orthorhombic Ca$_{2}$Si, -3% strain applied along the [010] axis | GW (G0W0@PBE) | calculated smallest direct gap: 0.783 eV [measured: unstrained Ca2Si (Pnma): band gap 0.9 eV (298 K, from conductivity slope or optical absorption edge, not stated which)]
Li$_{2}$NbBiO$_{6}$ (lithium niobium bismuth oxide) in R3 | SevenNet-0 (machine-learned potential) | formation energy per atom: -1.83 eV per atom
ordered Ge$_{0.5}$Si$_{4.5}$C$_{2}$ in Cm, biaxially strained by +0.5% in the (100) plane | PBEsol | average volume per atom: 14.1 Å³ per atom
In$_{2}$HfZrSi$_{2}$ (indium hafnium zirconium silicide) in P-3m1, at 8 GPa | LDA | near-Fermi-level density of states (DOS, window half-width ≈ 0.2 eV): 0.663 states/eV per atom
ordered AlP$_{0.6}$As$_{0.4}$ in I-4m2, (110) plane strained biaxially by -2.25%, remaining dimensions unchanged | r2SCAN | E$_{strain}$: 13.56 meV/atom | mean in-plane normal stress in the tension-positive convention: -4.712 GPa
SiGe5N8 in Pm, +0.75% uniaxial strain along [001] | PBEsol | longest Ge bond length in the first coordination shell: 1.877 angstrom | strain averaged over the two transverse directions: -0.225 %
zinc-blende GeC in F-43m | WC (remark: doubtful: it includes the strain energy of another functional's geometry) | formation energy per atom: 0.42 eV per atom
ordered SnS$_{0.5}$Te$_{0.5}$ in Pm | PBEsol | calculated energy band gap: 0.00 eV
CdSnSi$_{2}$O$_{6}$ in C2/c, biaxially strained by +2.4% in the (001) plane | SevenNet-l3i5 (machine-learned potential) | average volume per atom: 13.8 Å³ per atom
ZnSe (zinc selenide) | MACE-MPA-0 (machine-learned potential) | B$_{0}$: 58 GPa [measured: bulk modulus 62.4 GPa (zincblende)]
AgHZnP$_{2}$O$_{7}$ in P-1 | MACE-MPA-0 (machine-learned potential) | average volume per atom: 12.0 Å³ per atom
InTe (indium telluride), nanosheet, both in-plane lattice constants changed by +0.5% | GLLB-SC | m$_{h}$* (harmonic average over directions): 2.549 mₑ
Al2BN3 in P63mc | PET-OMAD-S (machine-learned potential) | average volume per atom: 9.0 Å³ per atom
ordered Hg$_{0.5}$Zn$_{0.5}$S in P6$_{3}$mc | PBE | B$_{0}$: 58 GPa
SnHfO2S in P4/mmm, at 4 GPa | r2SCAN | m$_{h}$* (harmonic average over directions): 0.122 mₑ
Ba$_{2}$AlTaO$_{6}$ (barium aluminum tantalum oxide) in P4/mmm | MACE-MPA-0 (machine-learned potential) | elastic tensor component C$_{44}$: 115.6 GPa
Janus SnSSe in P3m1 | PBE+D3(BJ) | formation energy per atom: -0.45 eV per atom
Pb$_{4}$Zn$_{2}$Se$_{4}$TeS in Amm2 | PBEsol | formation energy per atom: -0.37 eV per atom
Mg$_{2}$SnSiO$_{6}$ in R3, +3.6% strain along the [0001] axis, no transverse cell relaxation | PBE+D3(BJ) | E$_{strain}$: 10.46 meV/atom | axial stress under uniaxial loading (tensile positive): 8.872 GPa
BaSrTi$_{2}$O$_{6}$ (barium strontium titanium oxide) in I4mm, applied [100]–[001] shear of +5.4% | PBEsol (remark: doubtful: the cells may differ in a second way, such as a distortion that only some of them made, so their differences needn't come from the stated change) | m$_{h}$* (harmonic average over directions): 1.216 mₑ | E$_{strain}$: 11.58 meV/atom | shearing stress: 5.801 GPa
VSi$_{3}$C$_{4}$ in P3m1 | r2SCAN | average volume per atom: 10.7 Å³ per atom
Mo-Au compound MoAu$_{7}$ in Im-3m | revPBE | average volume per atom: 18.5 Å³ per atom
La2 O6 Ru1 Sc1 in P4/mmm, at a pressure of 1.5 GPa | PBEsol | net magnetization: 0.07 μ_B/atom
CdZn2Te3 in P63mc | MACE-MPA-0 (machine-learned potential) (remark: without LO-TO splitting) | highest-frequency Γ mode without LO–TO splitting: 177 cm-1
HfMoN2 in P-6m2 | PBEsol (remark: doubtful) | average electron speed at the Fermi level: 2.894 10⁵ m/s
lithiophilite (LiMnPO$_{4}$) | PBE | calculated energy band gap: 2.16 eV
ordered Cd$_{0.75}$Zn$_{0.25}$Te in Cm | PW91 | calculated smallest direct gap: 0.677 eV
Li$_{4}$Co$_{4}$PAs$_{3}$ in Amm2 | PBEsol | calculated energy band gap: 0.00 eV
Hf-Ti-Ga compound Hf$_{3}$Ti$_{2}$Ga$_{3}$ in P6$_{3}$/mcm | LDA (remark: doubtful: the average over energy may be far from the value at the Fermi level itself, and can even change the other way) | near-Fermi-level density of states (DOS, window half-width ≈ 0.4 eV): 0.894 states/eV per atom
CdSn$_{5}$O$_{6}$ (cadmium tin oxide) in Pm | rVV10 | lattice parameter along the a axis: 5.935 angstrom | lattice parameter b: 3.447 angstrom | c: 10.93 angstrom | ρ$_{calc}$: 6.041 g/cm^3 | mean nearest-neighbour distance: 2.163 angstrom | lattice parameter β (conventional cell): 99.78 degrees
K$_{2}$TaNbO$_{6}$ (potassium tantalum niobium oxide) in R3m, biaxially strained by -2.25% in the (0001) plane | HSE06 | calculated smallest direct gap: 3.496 eV
TiSiC2 in R3m, +2% uniaxial strain along [0001], other dimensions held | PBE | E$_{strain}$: 5.084 meV/atom | axial stress under uniaxial loading (tensile positive): 6.880 GPa